Computed values

Compound & Space group & Case & Method & Result \\
\hline
rock-salt magnesium selenide & Fm-3m & Co on the Mg site, 1 in 27 & DD-PBE0 & calculated occupied-unoccupied gap 2.468 eV; M_tot per cell 3 μ_B; highest spin moment of any atom 2.473 μ_B \\
CaAgBi & Cmc21 & neutral vacancy on the Ca sublattice, 24-atom cell & DFT-LDA & calculated occupied-unoccupied gap 0.000 eV \\
Hg4S3Se & P3m1 & neutral antisite S on the Se sublattice (site 2 of 2), 48-atom cell & HSE06 hybrid DFT & calculated occupied-unoccupied gap 0.110 eV \\
ZnIn6GeN8 & Pm & Al on the In site (site 6 of 6), 1 in 12 & DFT (PBEsol) & calculated occupied-unoccupied gap 0.000 eV \\
ZrTiSi2Se2 & P4mm & - & HSE06 hybrid DFT & calculated occupied-unoccupied gap 0.067 eV \\
In5As3S3 & Pm & Cd on the In site (next to 4 As), 1 in 15 & TPSSh & calculated occupied-unoccupied gap 0.000 eV \\
laitakarite (Bi4Se3) & - & Na on the Bi site (6-fold site), 1 in 16 & DFT-LDA & calculated occupied-unoccupied gap 0.000 eV \\
hexagonal tungsten disilicide & P6222 & Na on the Si site, 1 in 18 & HSE06 hybrid DFT & calculated occupied-unoccupied gap 0.000 eV \\